Calculated properties

[r²SCAN+rVV10] aluminum-doped Hf0.5Zr0.5O2 in the polar Pca2_1 phase, Al on 6.25% of cation sites with compensating V_O on 1.56% of O sites, (001) thin film, 0% epitaxial strain, one Hf15Zr15Al2O63 SQS supercell, lowest unconstrained path found for ferroelectric switching of 32 f.u. (remark: the saddle is unconfirmed): V‡ per cation site = 33.28 Å3, calculated electronic band gap (at the transition state) = 4.07 eV
[transition-state theory with Eckart tunneling on r²SCAN-D4//ωB97X-D3(BJ)] the gas-phase reaction HCl + cyclo[NHSiH2NHSiH2] → NH2SiH2NHSiH2Cl, second reactant: a molecular model of a silazane ring of two Si; surface modeled: silicon nitride (remark: not checked against measurements; a structure keeps a stray imaginary mode): log10 of the high-pressure-limit rate constant (cm³ molecule⁻¹ s⁻¹) at 100 °C = -16.1, log10 of the high-pressure-limit rate constant (cm³ molecule⁻¹ s⁻¹) at 200 °C = -15.5, log10 of the high-pressure-limit rate constant (cm³ molecule⁻¹ s⁻¹) at 300 °C = -15.1, log10 of the high-pressure-limit rate constant (cm³ molecule⁻¹ s⁻¹) at 400 °C = -14.9
[LAK on r²SCAN geometries] amorphous InGaZnO4 quenched at 3 K/ps, O atom (neighbours Ga at 1.88 Å (which has 3 O), Ga at 1.88 Å (4 O), Zn at 2.09 Å (4 O); 2.52 Å from the defect) at an O vacancy (charge +1; the missing O was bonded to 2 Ga and 2 Zn; nearest metals Ga at 1.8 Å, Zn at 2.0 Å, Zn at 2.3 Å, Ga at 2.4 Å and Ga at 3.6 Å) (remark: a learned potential made the glass; this form is never the stable one in HSE06): s contribution to the local spin moment in the PAW sphere = 0.005 electrons, p-projected spin density integrated over the atomic PAW sphere = 0.050 electrons
[scalar-relativistic r²SCAN] an isolated pair of neutral P and Sn atoms, lowest electronic state found, spin-unrestricted: 2M_S at R = 1.2 Å = 1, 2M_S at R = 1.3 Å = 1, 2M_S at R = 1.4 Å = 1, 2M_S at R = 1.5 Å = 1, 2M_S at R = 1.6 Å = 1, 2M_S at R = 1.8 Å = 1
[HSEsol] bixbyite In2O3 [Ia-3, #206], copper substituting for indium, global-minimum configuration found for each charge state (remark: the spin is unsure; not checked against measurements): ε(0/+1) − Ev = 0.22 eV, shift per unit pressure of the (+1/0) defect level measured from the valence band edge, ET − EV = -11 meV/GPa, pressure derivative of the (+1/0) level depth below the conduction-band minimum = 46 meV/GPa
[PBEsol] Ca and Si co-doped wurtzite Al0.67Sc0.33N (8.33% and 8.33% of cation sites, respectively), zero external stress, random alloy modelled by one Al24Sc16Si4Ca4N48 SQS (remark: the same calculation in HSE06 missed its lab check): calculated electronic band gap (counting any defect levels) = 2.21 eV
[r²SCAN+rVV10] a 2-atom Ti cluster on a free monolayer of MoS2, with one top S in 16 missing (remark: this method missed its lab check; reactions weren't searched for, so a lower one may exist): ΔE (surface-bond-breaking vs lowest-energy intact configuration) = -0.69 eV
[optB88-vdW//rev-vdW-DF2] Al3Ti [I4/mmm, #139], (1 0 3) face, outer planes as cut: Al/Al/Al/Ti at depths of 0.0/0.6/1.1/1.7 Å, axes: 3.8 × 3.8 × 8.6 Å (remark: not checked against measurements): E_vac − EF = 4.04 eV
[HSE06+rVV10 on r²SCAN+rVV10 geometries] one Mn atom on a free-standing 1H-WS2 sheet missing one complete WS_6 trigonal prism, relaxed adsorbed position, 74 atoms per periodic cell of the sheet: energy of the highest occupied state referenced to the atom-side vacuum level = -5.91 eV, lowest unoccupied molecular orbital (LUMO) energy with respect to the vacuum on the atom's side of the sheet = -5.48 eV
[r²SCAN+rVV10] fluorinated monoclinic HfO2(001), with 7.6 bridging F per nm², etch step *HfF2 + *O + HF(g) + HF(g) → *HfF2-F + *O-H + HF(g) (HF splitting its H-F bond over HfF2 and O, with a second HF as the proton's relay), 1.06 nm² supercell (remark: the surface is metastable, as it has a lower form): bond distance of the new Hf–F bond in the final state = 1.92 Å, bond distance of the new O–H bond in the final state = 0.97 Å
[r²SCAN+rVV10] amorphous Al2O3 with 7.2 OH per nm², reaction C2H6ClOSi* + H* → C2H7ClOSi at a full inhibitor layer of dichlorodimethylsilane (bound by SiMe2Cl2 + H* → SiC2H6Cl* + HCl; 3.6 per nm²), 1.11 nm² cell (remark: one patch of a glass that a learned potential made; the slab has a lower form): H–O separation at the saddle point for the bond that forms = 1.14 Å, dTS(O–H) of the bond cleaved in the reaction = 1.30 Å, dTS(O–Al) of the bond cleaved in the reaction = 2.01 Å, lower limit on the imaginary-mode wavenumber at the TS = 569 1/cm, ZPVE contribution to the activation energy = -0.11 eV
[LAK + Boltzmann transport with a constant relaxation time] Pt2B [P63/mmc, #194], r²SCAN geometry (remark: the same calculation in r2SCAN missed its lab check on Hall coefficients for a constant mean free path; the lattice has imaginary phonons at 295 K in one or more functionals): initial slope dρ_H/dB of the ordinary Hall resistivity for B ∥ a at 295 K (negative if electron-like) = 0.244 ×10⁻¹⁰ m³/C, normal Hall coefficient at 295 K in a weak magnetic field parallel to c (negative for n-type conduction) = 1.20 ×10⁻¹⁰ m³/C, orientationally averaged weak-field ordinary Hall coefficient at 295 K = 0.564 ×10⁻¹⁰ m³/C
[HSE06] ordered Hf0.5Zr0.5O2 [Pc, #7], tungsten substituting for hafnium, net magnetization 1 μB (q = +1), 2 μB (q = 0) (remark: such values missed their lab check): emission FWHM at 0 K for electron capture in charge state +1 = 0.55 eV
[RPBE//rev-vdW-DF2] elementary step BHF2* + * → BF2* + H* on Mo(321) (remark: not checked against measurements): reaction energy relative to isolated adsorbed species, without coadsorbate interactions = -0.21 eV
[transition-state theory on optB88-vdW//r²SCAN+rVV10] amorphous Si3N4 with surface densities of 4.3 NH2 and 4.3 NH per nm², tricarbonyl(trimethylenemethane)ruthenium adsorbed on a full inhibitor layer of pivalic acid (bound by tBuCOOH + NH2* → C5H9O2* + NH3; 3.4 per nm²), less one molecule per cell,, surface cell area 1.16 nm², p = 10 Pa (remark: not checked against measurements; one patch of a glass that a learned potential made; the slab has a lower form; with estimated vibrations): log10(θ) at adsorption-desorption equilibrium for the intact molecule, 250 °C, reactions ignored = -5.1
[harmonic transition-state theory on rev-vdW-DF2] the reaction COOH* → CO* + OH* on Sc/Si-terminated ScSi(010) (axes c < a < b) (remark: this method missed its lab check on barriers; the program warned about an electronic state; the saddle is mainly another motion than the bond's breaking): log10 of the forward rate constant in s⁻¹ at 200 °C = 9.8, log10 of the forward rate constant in s⁻¹ at 300 °C = 10.3, log10 of the forward rate constant in s⁻¹ at 400 °C = 10.8, common logarithm of the rate constant of the back reaction in s⁻¹ per site, at 300 °C and unit coverages = -1.7
[TASK on r²SCAN geometries] P-doped 3C-SiC (F-43m) with 3.12% of the Si sites substituted (1.5×10²¹ cm⁻³), non-SOC calculation, ordered array of neutral impurities, host at its undoped r2SCAN lattice constants (remark: not checked against measurements): EF − E_CBM of the pure host at equal electron concentration with a homogeneous compensating background charge = 0.691 eV
[ωB97X-D3(BJ)] gas-phase abstraction Rh(acac)3 + H → Rh(CH3C(O)CHC(CH2)O)(acac)2 + H2, acac: acetylacetonate: ΔS_rxn at 298 K and 1 bar = 27.7 J/(mol K), vibrational zero-point term in ΔrH = -8.5 kJ/mol
[ωB97M-V//ωB97X-D3(BJ)] ionizing electron–InCl(NH2)2 collision producing InCl(NH2) + NH2⁺ + 2e in the gas phase (remark: not checked against measurements): thermodynamic threshold energy at 0 K = 14.13 eV
[r²SCAN on r²SCAN+rVV10 geometries] substrate-free ZrO2 film 7 cation layers thick, cut parallel to the (101) plane of the monoclinic P21/c crystal, unpassivated (remark: not checked against measurements): γ_surf (mean of both faces) = 1.69 J/m², ΔE_tot w.r.t. the bulk P21/c phase = 627.0 meV per cation, absolute electrostatic potential energy difference between the vacuum regions on either side of the slab = 0.00 eV
[r2SCAN] Mn on the Cu site at the (112)[1-10] symmetric tilt grain boundary of θ-CuAl2, boundary loaded with 1.21 solute atoms per nm² (remark: may include another fault beside the boundary; a lower structure may exist; the functionals differ on the solute's moment): μ(Mn solute) = 2.34 Bohr magnetons
[r2SCAN] Ta [Im-3m, #229], freestanding 1.17-nm-thick (110)-oriented thin film, slab of 5 atomic layers, ordered Cl adlayer (6.5 atoms/nm²) on the top surface, 300 K, transport along [001] (remark: not checked against measurements): ballistic conductance per unit width for a Fermi level shift of -0.2 eV = 22.6 G₀/nm, ballistic conductance per unit width for a Fermi level shift of -0.1 eV = 21.4 G₀/nm, ballistic conductance per unit width for a Fermi level shift of +0.1 eV = 20.0 G₀/nm, ballistic conductance per unit width for a Fermi level shift of +0.2 eV = 19.5 G₀/nm
[r²SCAN-D4//ωB97X-D3(BJ)] process Ge(OAc)2(g) + e⁻ → Ge(OAc)(g) + OAc⁺(g, rearranged) + 2e⁻ (remark: not checked against measurements): thermodynamic threshold energy at 0 K = 11.87 eV
[LC-ωPBE-D3(BJ)/SMD//B3LYP-D4] cleavage of the Si–N bond of the silicon nitride cluster model Si(NH2)3-NHSi(NH2)3 by H3PO4 in aqueous solution, microsolvated by 3 extra waters, 1 mol/L etchant, associative route (remark: this method missed its lab check): product-complex free energy at 25 °C, referenced to the free reactants = -121.4 kJ/mol